Simulation summary

Within DFT-r2SCAN, an O atom (bonded to 3 Ga; 2.47 Å from the defect) at an O vacancy holding one H (charge +1; as H on metal; the missing O was bonded to 3 Ga; nearest metals Ga at 1.6 Å, Ga at 2.2 Å, Ga at 2.7 Å, Zn at 3.2 Å and Ga at 3.5 Å) in amorphous Ga-Zn mixed oxide with a molar Ga-to-Zn ratio of 2:1 (remark: such values missed their lab check; a learned potential made the glass) is found to have a quadrupole coupling C_Q of ¹⁷O of 5.24 MHz and a field-gradient asymmetry η of 0.46.
The band of the rock of CH3 bonded to Si (the highest in wavenumber of 3 such; 3 modes per cell) at the reacting site before the step O-SiMe3* + MoO2Cl2 → O-MoO2Cl* + SiMe3Cl (earlier: SiMe3(NMe2) binds at O-H and loses NMe2 as HNMe2) on α-cristobalite SiO2(101) surface with 4.9 single silanol groups per nm² (cell area 1.6 nm²) was studied in DFT-PBEsol (remark: such values missed their lab check in r2SCAN+rVV10), where its harmonic wavenumber (intensity-weighted mean) equals 830 cm-1.